Computed values

At the r2SCAN level, Rh1 Sn1 Ti1 (F-43m, #216) shows a V/N of 19 Å³ per atom.
At the HSE06 level, orthorhombic perovskite zinc metagermanate shows a V/N of 9 Å³ per atom.
At the r2SCAN level, Cu1 Na1 Se2 (P2_1/c, #14) shows a V/N of 23 Å³ per atom.
At the r2SCAN level, Cu7 Sn1 Zn4 (P-1, #2) shows a V/N of 13 Å³ per atom.